r2SCAN meta-GGA run on Si dangling bond (backed by two Ge and one Si) with added SH near the interface of HfO2/SiO2 on Si0.75Ge0.25(001) strained to Si, 0.6 Å into Si0.75Ge0.25 from interface 4, bottom Si0.75Ge0.25 (001) face / SiO2 (remark: one site in one model; the site was built around H, so may be tight; a lower structure may be missing; not checked against measurements) finished: passivation reaction energy (negative if exothermic) exchanging atoms with orthorhombic S8 and H2 molecules (Fermi level at mid-gap of Si0.75Ge0.25) = -0.87 eV, passivation reaction energy (negative if exothermic) from H2S, releasing 1/2 H2 (Fermi level at mid-gap of Si0.75Ge0.25) = -0.59 eV